Simulation summary

## 4H-SiC, Co at the Si position, 4H, charge state -2, S = 3/2, hexagonal Si site, approximately C_3v symmetry
r2SCAN on HSE06 geometries results
total net spin on carbon atoms: 0.49 electrons
total net spin on cobalt atoms: 2.30 electrons
total net spin on silicon atoms: 0.21 electrons